DFT results

SrNaIn2 in Fm-3m, cubic, -2.4% [110] uniaxial strain by PET-OMat-S (machine-learned potential) (remark: without LO-TO splitting) → highest Γ-point phonon frequency 151 cm⁻¹
WVSe2Te2 in P-6m2, hexagonal, (10-10)-layered antiferromagnetic order by rev-vdW-DF2 → mean atomic volume 22.3 Å^3/atom